First-principles data

Within GGA-PBEsol, a (110) slab of L21 TiFe2Al (6.1 Å thin film) is found to have a magnetic moment of 0.45 μB/atom.
The (110) surface of MnFeCoPd (space group P4mm) (3.8 Å film) was studied in GGA-PBEsol, where its magnetic moment equals 2.23 μB/atom.